Calculated properties

Within DFT-PBEsol, a neutral vacancy on the Zr sublattice (V_{Zr}) (site 4 of 4) in Hf2Zr4CN5 (P3m1) (36-atom supercell) is found to have a mean outward shift of the defect site's first shell of neighbours of 0.079 Å and a largest shift of a host atom of 0.098 Å.